{"formula": "amorphous InGaZnO4 generated with a cooling rate of 270 K/ps", "case": "O atom (neighbours Ga at 1.93 Å (which has 4 O), Ga at 2.00 Å (6 O), In at 2.23 Å (5 O), In at 2.55 Å (5 O); 2.48 Å from the defect) at an O vacancy (charge 0; the missing O was bonded to 1 In, 1 Ga and 2 Zn; nearest metals Zn at 1.8 Å, Ga at 1.9 Å, In at 2.0 Å, Zn at 2.5 Å and Zn at 3.7 Å), broadened by 1 eV, energy scale aligned to the experimental peak of ZnO", "xc": "r2SCAN with half a core hole", "remark": "not checked against measurements; a learned potential made the glass", "O K-edge absorption cross section at the 1st of 3 peaks [Mb]": 0.74, "X-ray absorption cross-section σ at the 2nd of 3 O K-edge peaks [Mb]": 0.93, "O K-edge XANES peak cross-section (peak 3 of 3) [Mb]": 0.97}